{"formula": "orthorhombic Ti6Co2NiPd3", "sg": "Cmmm", "xc": "r²SCAN+rVV10", "remark": "doubtful: the cell and its end members may not have kept one structure", "energy of mixing from Ti2CoPd and Ti2NiPd in the P4/mmm structure [meV/atom]": 1.444}
{"formula": "orthorhombic Ti6CoNi2Pd3", "sg": "Cmmm", "xc": "optB86b-vdW", "remark": "doubtful: it includes the strain energy of another functional's geometry", "energy of mixing from Ti2CoPd and Ti2NiPd in the P4/mmm structure [meV/atom]": 2.426}